an O vacancy near the interface of amorphous Hf0.5Zr0.5O2 on amorphous SiO2 (2.7 Å into the amorphous Hf0.5Zr0.5O2 from interface 1, total charge +1, reaction: H in the O vacancy → the vacancy + H on a nearby anion) was studied in HSE06 hybrid DFT (remark: one path at one site in one model; not checked against measurements), where its ETS − EIS equals 3.01 eV, its Ea,rev equals 0.27 eV and its ΔE = E_final − E_initial equals 2.74 eV.

Within r2SCAN meta-GGA, a Ga dangling bond (backed by three As) near the interface of Al2O3 on In0.5Ga0.5As(110) (1.2 Å into the In0.5Ga0.5As from interface 1, the upper (110) face of In0.5Ga0.5As against Al2O3, total charge -1, reaction: Ga-H + H in a bond of the channel → bare Ga + H2) (remark: one path at one site in one model; the bonds that change differ from those named; not checked against measurements) is found to have an ETS − EIS of 0.83 eV, an Ea,rev of 0.89 eV and a ΔE = E_final − E_initial of -0.07 eV.

A Si dangling bond (backed by three Si, a centre of the Pb family) near the interface of SiO₂ on Si(001), model 3 (0.9 Å into the Si from interface 1, total charge 0, reaction: Si-H + NH3 → Si-NH2 + H2) was studied in r2SCAN+rVV10 (remark: one path at one site in one model; not checked against measurements), where its ETS − EIS equals 1.33 eV, its Ea,rev equals 1.14 eV and its ΔE = E_final − E_initial equals 0.19 eV.

Within r2SCAN+rVV10, a Si₂Ge≡Si• centre near the interface of SiO₂ on Si₀.₅Ge₀.₅(001) pseudomorphically strained to Si (0.8 Å into the Si0.5Ge0.5 from interface 2, total charge 0, reaction: Si• + HCl → Si-Cl + H) (remark: one path at one site in one model; a route with other bond changes is lower; the released atom ends up bonded, not free; more than one step, with one saddle converged; not checked against measurements) is found to have an ETS − EIS of 0.44 eV and an Ea,rev of 1.41 eV.

Within HISS, an O vacancy near the interface of amorphous HfO2 on amorphous SiO2 (1.3 Å into the amorphous HfO2 from interface 2, total charge 0, reaction: the O vacancy + H2 → 2 H on its cations) (remark: one path at one site in one model; not checked against measurements) is found to have an ETS − EIS of 0.22 eV, an Ea,rev of 2.59 eV and a ΔE = E_final − E_initial of -2.37 eV.

a threefold-coordinated Ge atom with one dangling bond and three O neighbours, near the interface between GeO₂ and Ge(001) (3.7 Å into the amorphous GeO2 from interface 2, total charge 0, reaction: Ge-H + NH3 → Ge-NH2 + H2) was studied in HSE06 hybrid DFT (remark: one path at one site in one model; the bonds that change differ from those named; not checked against measurements), where its ETS − EIS equals 1.28 eV.

a normal Si-O bond close to the Si(001)/HfO₂ interface (0.4 Å into the Si from interface 1, the upper (001) face of Si against HfO2, total charge 0, reaction: among the atoms of Si-O + HF, a step that breaks Si-O, Hf-O, O-Hf, O-H, Hf-F, Hf-O, O-Hf, Hf-O and Hf-F and forms Si-F, O-H, O-Hf, O-Hf, Hf-O, Hf-O and O-Hf) was studied in r2SCAN+rVV10 (remark: one path at one site in one model; a more direct path may be much lower; may include a change elsewhere in the stack; not checked against measurements), where its ETS − EIS equals 2.54 eV and its Ea,rev equals 0.28 eV.

Within r2SCAN meta-GGA, a near-interface dangling-bond defect on a C atom bonded to three Si atoms, in SiO₂ on the polar (0001)/(000-1) surfaces of 4H-SiC (0.8 Å into the 4H-SiC from interface 2, the C face, (000-1), of 4H-SiC against SiO2, total charge -1, reaction: C-H + H in a bond of the channel → bare C + H2) (remark: one path at one site in one model; the bonds that change differ from those named; more than one step, with one saddle converged; only one step of a longer route, starting from an intermediate; the bond breaks after this top; the same calculation in HSE06 missed its lab check) is found to have an ETS − EIS of 3.44 eV and an Ea,rev of 1.98 eV.